Computed values

[r2SCAN+rVV10] C12H16Cl3Cu3N4 (space group P-1): electron density of states mass = 6.3 m_e, effective density of conduction states at 300 K = 4e+20 per cm³, distance to the next conduction band = 0.00 eV, hole density of states mass = 23 m_e, effective density of valence states at 300 K = 2.8e+21 per cm³, distance to the next valence band = 0.00 eV
[r2SCAN+rVV10] C26H22Cu3N8O10 (space group P-1): electron density of states mass = 13 m_e, effective density of conduction states at 300 K = 1.2e+21 per cm³, distance to the next conduction band of its spin = 0.25 eV, distance to the conduction bottom of the other spin = 0.26 eV, hole mass = 3.1 m_e, hole density of states mass = 5.6 m_e
[DFT-r2SCAN] RbAg2Be2F7 (space group R32): electron density of states mass = 0.95 m_e, effective density of conduction states at 300 K = 2.3e+19 per cm³, distance to the next conduction band = 3.91 eV, hole mass = 31 m_e, hole density of states mass = 31 m_e, effective density of valence states at 300 K = 4.3e+21 per cm³
[r2SCAN+U] BiCrWO6 (space group P4_2nm): electron density of states mass = 9.8 m_e, effective density of conduction states at 300 K = 7.7e+20 per cm³, distance to the next conduction band of its spin = 0.00 eV, hole mass = 2.4 m_e, hole density of states mass = 9.3 m_e, effective density of valence states at 300 K = 7.1e+20 per cm³
[r2SCAN+U] CaLa2CoO6 (space group P21/c): electron density of states mass = 16 m_e, effective density of conduction states at 300 K = 1.5e+21 per cm³, distance to the next conduction band of its spin = 0.00 eV, distance to the conduction bottom of the other spin = 0.00 eV, hole mass = 4.9 m_e, hole density of states mass = 3.2 m_e
[DFT-r2SCAN] HgCo2S4 (space group Fd-3m): electron density of states mass = 1.8 m_e, effective density of conduction states at 300 K = 6.2e+19 per cm³, distance to the next conduction band = 0.00 eV, hole mass = 3.2 m_e, hole density of states mass = 7.6 m_e, effective density of valence states at 300 K = 5.3e+20 per cm³
[r2SCAN+rVV10] Ag2SnTeS2 (space group Imm2): electron density of states mass = 0.098 m_e, effective density of conduction states at 300 K = 7.6e+17 per cm³, distance to the next conduction band = 1.62 eV, hole mass = 0.46 m_e, hole density of states mass = 1.0 m_e, effective density of valence states at 300 K = 2.6e+19 per cm³
[r2SCAN+rVV10] Rb5PSe4Cl2 (space group Amm2): electron density of states mass = 1.7 m_e, effective density of conduction states at 300 K = 5.6e+19 per cm³, distance to the next conduction band = 1.22 eV, hole mass = 2.4 m_e, hole density of states mass = 3.5 m_e, effective density of valence states at 300 K = 1.7e+20 per cm³
[r2SCAN+U] ZnFeVO4 (space group C2/m): electron density of states mass = 1.4 m_e, effective density of conduction states at 300 K = 4e+19 per cm³, distance to the next conduction band of its spin = 0.21 eV, distance to the conduction bottom of the other spin = 1.42 eV, hole mass = 2.4 m_e, hole density of states mass = 2.1 m_e
[DFT-r2SCAN] LaAcN2 (space group R-3m): electron density of states mass = 0.73 m_e, effective density of conduction states at 300 K = 1.6e+19 per cm³, distance to the next conduction band = 3.36 eV, hole mass = 0.66 m_e, hole density of states mass = 2.1 m_e, effective density of valence states at 300 K = 7.8e+19 per cm³
[DFT-r2SCAN] Ba3Lu2O5Te (space group P4/mmm): electron density of states mass = 0.54 m_e, effective density of conduction states at 300 K = 9.9e+18 per cm³, distance to the next conduction band = 0.52 eV, hole mass = 0.86 m_e, hole density of states mass = 4.3 m_e, effective density of valence states at 300 K = 2.2e+20 per cm³
[DFT-r2SCAN] NaLuZn2F8 (space group I422): electron density of states mass = 0.56 m_e, effective density of conduction states at 300 K = 1e+19 per cm³, distance to the next conduction band = 2.87 eV, hole mass = 2.6 m_e, hole density of states mass = 5.5 m_e, effective density of valence states at 300 K = 3.2e+20 per cm³
[DFT-r2SCAN] La2BiO5 (space group C2): electron density of states mass = 1.2 m_e, effective density of conduction states at 300 K = 3.4e+19 per cm³, distance to the next conduction band = 2.43 eV, hole mass = 5.0 m_e, hole density of states mass = 7.0 m_e, effective density of valence states at 300 K = 4.6e+20 per cm³
[DFT-r2SCAN] LaCoN3 (space group P-1): electron density of states mass = 2.5 m_e, effective density of conduction states at 300 K = 1e+20 per cm³, distance to the next conduction band of its spin = 0.12 eV, hole mass = 13 m_e, hole density of states mass = 14 m_e, effective density of valence states at 300 K = 1.3e+21 per cm³
[DFT-r2SCAN] LiBeN (space group P21/c): electron density of states mass = 0.61 m_e, effective density of conduction states at 300 K = 1.2e+19 per cm³, distance to the next conduction band = 0.46 eV, hole mass = 2.3 m_e, hole density of states mass = 4.5 m_e, effective density of valence states at 300 K = 2.4e+20 per cm³
[r2SCAN+rVV10] Rb2MnHf2Se6 (space group C2/m): electron density of states mass = 1.8 m_e, effective density of conduction states at 300 K = 6.2e+19 per cm³, distance to the next conduction band of its spin = 0.02 eV, hole mass = 2.6 m_e, hole density of states mass = 4.4 m_e, effective density of valence states at 300 K = 2.3e+20 per cm³
[DFT-r2SCAN] YRuF6 (space group R-3): electron density of states mass = 6.9 m_e, effective density of conduction states at 300 K = 4.6e+20 per cm³, distance to the next conduction band of its spin = 1.65 eV, distance to the conduction bottom of the other spin = 1.40 eV, hole mass = 15 m_e, hole density of states mass = 14 m_e
[r2SCAN+rVV10] C26H22O10 (space group P-1): electron density of states mass = 6.5 m_e, effective density of conduction states at 300 K = 4.2e+20 per cm³, distance to the next conduction band = 0.57 eV, hole mass = 7.6 m_e, hole density of states mass = 6.8 m_e, effective density of valence states at 300 K = 4.5e+20 per cm³
[DFT-r2SCAN] Sr6PuO8 (space group Fm-3m): electron density of states mass = 8.4 m_e, effective density of conduction states at 300 K = 6.1e+20 per cm³, distance to the next conduction band of its spin = 0.00 eV, hole density of states mass = 18 m_e, effective density of valence states at 300 K = 1.9e+21 per cm³, distance to the next valence band of its spin = 0.33 eV
[r2SCAN+rVV10] CsRbNa2I4 (space group P2/m): electron density of states mass = 0.33 m_e, effective density of conduction states at 300 K = 4.7e+18 per cm³, distance to the next conduction band = 0.59 eV, hole mass = 2.7 m_e, hole density of states mass = 3.4 m_e, effective density of valence states at 300 K = 1.6e+20 per cm³
[DFT-r2SCAN] Gd2MoO6 (space group I4_1/acd): electron density of states mass = 4.8 m_e, effective density of conduction states at 300 K = 2.7e+20 per cm³, distance to the next conduction band of its spin = 0.00 eV, hole mass = 2.4 m_e, hole density of states mass = 11 m_e, effective density of valence states at 300 K = 8.7e+20 per cm³
[r2SCAN+rVV10] C7H5Br2NO (space group P2_12_12_1): electron density of states mass = 5.0 m_e, effective density of conduction states at 300 K = 2.8e+20 per cm³, distance to the next conduction band = 0.00 eV, hole mass = 6.7 m_e, hole density of states mass = 5.1 m_e, effective density of valence states at 300 K = 2.9e+20 per cm³
[r2SCAN+rVV10] Tl2Y2TiS6 (space group C2/m): electron density of states mass = 5.8 m_e, effective density of conduction states at 300 K = 3.5e+20 per cm³, distance to the next conduction band = 0.02 eV, hole mass = 0.45 m_e, hole density of states mass = 0.58 m_e, effective density of valence states at 300 K = 1.1e+19 per cm³
[r2SCAN+rVV10] Mo3Se2S4 (space group P-6m2): electron density of states mass = 2.3 m_e, effective density of conduction states at 300 K = 8.9e+19 per cm³, distance to the next conduction band = 0.00 eV, hole mass = 1.1 m_e, hole density of states mass = 1.0 m_e, effective density of valence states at 300 K = 2.6e+19 per cm³
[DFT-r2SCAN] SrSn2F11 (space group Cmmm): electron density of states mass = 20 m_e, effective density of conduction states at 300 K = 2.3e+21 per cm³, distance to the next conduction band of its spin = 3.08 eV, distance to the conduction bottom of the other spin = 3.09 eV, hole mass = 3.8 m_e, hole density of states mass = 5.2 m_e
[DFT-r2SCAN] Ba2Sc2O5 (space group C2/c): electron density of states mass = 0.73 m_e, effective density of conduction states at 300 K = 1.6e+19 per cm³, distance to the next conduction band = 0.56 eV, hole mass = 3.4 m_e, hole density of states mass = 6.2 m_e, effective density of valence states at 300 K = 3.9e+20 per cm³
[r2SCAN+rVV10] RbCuSe4 (space group P2_12_12_1): electron density of states mass = 2.6 m_e, effective density of conduction states at 300 K = 1e+20 per cm³, distance to the next conduction band = 0.00 eV, hole mass = 2.7 m_e, hole density of states mass = 4.6 m_e, effective density of valence states at 300 K = 2.5e+20 per cm³
[r2SCAN+rVV10] C13H12O6 (space group P2_1): electron density of states mass = 16 m_e, effective density of conduction states at 300 K = 1.6e+21 per cm³, distance to the next conduction band = 0.00 eV, hole mass = 4.2 m_e, hole density of states mass = 7.0 m_e, effective density of valence states at 300 K = 4.6e+20 per cm³
[r2SCAN+rVV10] TiHSeCl (space group R3m): electron density of states mass = 5.3 m_e, effective density of conduction states at 300 K = 3.1e+20 per cm³, distance to the next conduction band = 0.19 eV, hole mass = 0.89 m_e, hole density of states mass = 3.3 m_e, effective density of valence states at 300 K = 1.5e+20 per cm³
[r2SCAN+rVV10] GaNb4Te4Se4 (space group F-43m): electron density of states mass = 0.96 m_e, effective density of conduction states at 300 K = 2.4e+19 per cm³, distance to the next conduction band of its spin = 0.30 eV, distance to the conduction bottom of the other spin = 0.06 eV, hole mass = 4.2 m_e, hole density of states mass = 4.0 m_e
[r2SCAN+U+rVV10] ordered Rb0.5Na0.5FeI4 (space group P-3): electron density of states mass = 13 m_e, effective density of conduction states at 300 K = 1.1e+21 per cm³, distance to the next conduction band of its spin = 0.00 eV, hole mass = 4.1 m_e, hole density of states mass = 5.2 m_e, effective density of valence states at 300 K = 3e+20 per cm³
[DFT-r2SCAN] Ag2TiF6 (space group P4_2/mnm): electron density of states mass = 5.3 m_e, effective density of conduction states at 300 K = 3e+20 per cm³, distance to the next conduction band = 0.05 eV, hole mass = 11 m_e, hole density of states mass = 17 m_e, effective density of valence states at 300 K = 1.7e+21 per cm³